Computed values

DFT (r2SCAN) gives ZnAl31As31Po (11-20) (R3m) a specific surface energy of 0.81 J/m2.
hybrid DFT (HSE06) gives PbAs2O6 (C2/c) a HSE06 conduction-band complexity factor of 1.1, a HSE06 electron effective mass along the lightest direction of 0.47 m₀, a me* (HSE06, heaviest direction) of 1.32 m₀, a smallest HSE06-calculated vertical energy difference between the electron band and the next band near the CB edge of 0.24 eV, an assured electron complexity factor (HSE06) of 1.1 and an assured m*_DOS,e (HSE06) of 0.72 m₀.
DFT (r2SCAN) predicts that the Ta-Pd compound Ta4Pd (I4/mmm) has a V/N of 17.4 A^3/atom.
r2SCAN+rVV10 gives a (110)-oriented surface of lanthanum aluminum nitride LaAlN2 (P4/nmm) a specific surface energy of 1.40 J/m2.
DFT (r2SCAN) predicts that Sr6Mn2TiGe3O18 (P-3m1) has a net magnetization of 0.00 μ_B/atom.
r2SCAN+rVV10 predicts that the thorium selenide ThSe2 (P-3m1) has an incompressibility of 26 GPa.
r2SCAN+rVV10 predicts that Zn3In3As4Te2 (P-4m2) has a net magnetization of 0.00 μ_B/atom.
hybrid DFT (HSE06) gives MgAl2GeN4 (I-42m) a calculated lowest direct bandgap of 4.71 eV and a calculated Eg^SOC of 4.70 eV.
DFT (r2SCAN) predicts that the Co-Ir-Pd compound Co2IrPd7 (P4/mmm) has a mass per unit volume of 12.33 g/cm^3, a cohesive energy Ec of 4.52 eV per atom and a DOS at EF of 1.089 per eV per atom.
r2SCAN+rVV10 predicts that the rhodium tin telluride Rh2SnTe (Pmn21) has a calculated energy band gap of 0.00 eV.
DFT (r2SCAN) predicts that Sr8MgAl3Nb4O24 (Pm-3m) has a net magnetization of 0.00 μ_B/atom.
r2SCAN+U predicts that the barium manganese oxide Ba2MnO3 (C2/c) has a mass per unit volume of 5.86 g/cm^3 and a decomposition energy (negative if stable) of -20 meV per atom.
DFT (r2SCAN) gives the thorium titanium nitride ThTiN2 (Pmmn) a net magnetization of 0.00 μ_B/atom.
DFT (r2SCAN) predicts that the rubidium bismuth oxide RbBi3O5 (P21/c) has a net magnetization of 0.00 μ_B/atom.
r2SCAN+U+rVV10 gives the sodium nickel aluminum oxide NaNi2AlO6 (P1) a calculated energy band gap of 1.95 eV.
DFT (r2SCAN) gives SrCa2SiO5 (I4/mcm) an incompressibility of 104 GPa.
DFT (r2SCAN) predicts that the vanadium chromium carbide V3Cr3C (Fd-3m) has a net magnetization of 0.00 μ_B/atom.
DFT (r2SCAN) predicts that the Co-Pt compound Co2Pt9 (C2/m) has an incompressibility of 246 GPa.
a learned potential, on a structure that the potential relaxed and DFT didn't predicts that Cs9K3Mn2W4O24 (P-3m1) has a mean atomic volume of the structure optimised with a machine-learned potential and not with DFT of 20.76 A^3/atom, an energy of formation ΔEf from a machine-learned interatomic potential at the geometry optimized with that potential rather than DFT of -2.151 eV per atom and a ML-potential decomposition energy (negative if stable, structure relaxed by the potential and not by DFT) of 1 meV per atom.
hybrid DFT (HSE06) predicts that KSr3SbO6 (R-3c) has a calculated energy band gap of 4.54 eV.
r2SCAN+rVV10 predicts that the sodium bismuth selenide NaBiSe2 (R-3m) has a mass per unit volume of 6.13 g/cm^3, a decomposition energy (negative if stable) of -77 meV per atom and a cohesive energy Ec of 3.13 eV per atom. In experiments on NaBiSe2 (NaCl type, disordered cations, Fm-3m), the density is 6.4 g/cm³ (powder, pycnometer).
BEEF-vdW gives interstitial hydrogen in Tb-Mg compound Tb6Mg23 (Fm-3m) (remark: 4f moments left out) a single-atom hydrogen binding energy in the host of 0.65 eV, a volume occupied by a single inserted H atom of 1.4 Å³ and a net spin moment change of the simulation cell after inserting one hydrogen atom of 0.00 μ_B.
DFT (r2SCAN) gives the tantalum vanadium carbide TaV2C (Cmcm) an elongation of the Wulff shape of 1.02, a flatness of the Wulff polyhedron of 1.14, a proportion of the equilibrium particle surface occupied by the dominant facet type of 18 %, an area-weighted mean surface energy from the Wulff construction of 3.15 J/m2, a formation energy ΔEf for a 5 nm crystallite of -0.151 eV per atom and a sphericity of the Wulff shape of 0.96.
HSE06 (on a learned potential's structures, which DFT didn't relax again where its forces were small, with any size correction from that potential's own relaxations, and in HSE06's lattice) predicts that CdB2O4 (P63) (remark: here with no correction for the supercell's size) has an Em (Cu_i, lowest-barrier path, HSE06) of 1.98 eV.
r2SCANh gives Ba18AgN6F17 (P1) a formation energy per atom of -2.73 eV per atom.
r2SCAN+rVV10 predicts that the La-Pb-Bi compound La2PbBi (Pmmn) has a shear modulus G of 27 GPa and an E-modulus of 69 GPa.
DFT (r2SCAN) gives the zirconium nitride Zr16N17 (P-3m1) a net magnetization of 0.00 μ_B/atom.
r2SCAN+rVV10 predicts that SrCu2SiS4 (I-42m) (face: (0 0 1)) has an area-weighted mean surface energy from the Wulff construction of 0.59 J/m2, a proportion of the equilibrium particle surface occupied by the dominant facet type of 37 %, a flatness of the Wulff polyhedron of 1.13, an elongation of the Wulff shape of 1, a sphericity of the Wulff shape of 0.91 and a formation energy ΔEf for a 5 nm crystallite of -0.949 eV per atom.
DFT (r2SCAN) predicts that the nickel platinum germanide Ni5Pt2Ge (Immm) has a net magnetization of 0.45 μ_B/atom.
r2SCAN+rVV10 predicts that Ag (P4132) has an incompressibility of 107 GPa. In the lab, Ag (Fm-3m) shows a bulk modulus of 103.6 GPa (single crystal, from (C11+2C12)/3, ultrasonic).
r2SCAN+rVV10 predicts that the magnesium zinc molybdenum telluride Mg12Zn3MoTe16 (I-42m) has a shear modulus G of 13 GPa and an E-modulus of 36 GPa.
r2SCAN+rVV10 gives La3RhTe3 (I4132) a mass per unit volume of 6.15 g/cm^3, a decomposition energy (negative if stable) of 291 meV per atom and a cohesive energy Ec of 5.05 eV per atom.